crystal & symmetry & system & functional & areal ballistic conductance for transport normal to the (0001) plane [×10¹⁵ S/m²] & areal ballistic conductance for transport normal to the (101̄0) plane [×10¹⁵ S/m²] & areal ballistic conductance for transport normal to the (112̄0) plane [×10¹⁵ S/m²] & areal ballistic conductance for transport normal to the (101̄1) plane [×10¹⁵ S/m²] \\
\hline
Li₈Pb₃ & R3̄m & DFT-r2SCAN optimised crystal structure & r2SCAN + SOC & 0.207 & 0.344 & 0.342 & 0.340 \\